Calculated properties

1. GaAl6P2As5 (R3m): DFT-r2SCAN cell parameter a 3.973 Å, c lattice constant 68.12 Å
2. RhIn2 (P4/mmm), Pd substituting for Rh, 1 in 8: WC mean density of states in a window of roughly ±0.4 eV centred on EF 0.495 states/eV per atom
3. Co2Pt2Ni4SiGe3 (I4mm): DFT-PBEsol mean density of states in a window of roughly ±0.4 eV centred on EF 0.762 states/eV per atom, energy of mixing ΔE_mix (reference states: CoPtNi2Ge2 and CoPtNi2Si2, both in space group P4mm) 1.585 meV/atom
4. Li2NiO3 (010) (C2/m), 4.2 Å thin film: DFT-PBEsol work function φ 5.38 eV